Q: What does optB88-vdW give for Ti3W3C5 (Cm) (+2.4% biaxial strain in the (001) plane, other dimensions held)?
A: The electronic DOS in a window of about ±0.4 eV centered on the Fermi energy is 0.385 states/eV per atom.

Task: estimate the PBE+U result for Eu2Ni5Cu5 (Pmmm).
Answer: largest single-site spin moment (m_max) 6.710 μB

When unstrained CoB (Pnma) is measured, the band gap is 0 eV (a metal, no gap).
Task: estimate the rSCAN result for CoB (cobalt monoboride) (#62) (+1.2% uniaxial deformation along [010]).
Answer: calculated E_gap 0.00 eV

Q: What does DFT-PBE give for a nanosheet of HfTaSe4?
A: The E_vac − EF is 4.92 eV.

Q: What does DFT-PBE give for Sn4SiC3 (Pmm2)?
A: The V/N is 19.2 Å³ per atom.

Task: estimate the PBE+D3(BJ) result for Mg7PbSe6Te2 (#38) (-1.2% uniaxial deformation along [001]).
Answer: V/N 29.6 Å³ per atom

Q: What does SCAN give for Co2PtNi (Cmmm)?
A: The electronic DOS in a window of about ±0.2 eV centered on the Fermi energy is 0.708 states/eV per atom, the Fermi-surface average of vF is 4.178 10⁵ m/s, the near-EF spin polarization is -58.11 % and the largest single-site spin moment (m_max) is 2.007 μB.

Q: What does vdW-DF-cx give for TiIr3Si3Ge (#6)?
A: The enthalpy of formation is -0.55 eV/atom.

Q: What does DFT-PBE give for Ta5NbC6 (#47) (under biaxial strain of -3% in the (001) plane)?
A: The maximum distance from C to its first-shell neighbors is 2.239 Å and the εzz (z normal to the (001) plane) is 1.833 %.

Task: estimate the SevenNet-0 (machine-learned potential) result for Y2Ga2AlN5 (#160) (remark: without LO-TO splitting).
Answer: top zone-centre optical mode 616 cm-1

Q: What does DFT (r2SCAN) give for Cu5Pt3 (#187)?
A: The calculated E_gap is 0.00 eV.

Q: What does DFT-PBE give for Ge5C7 (#156)?
A: The lowest optical phonon frequency at Γ (imaginary shown as negative) is 39.53 cm-1.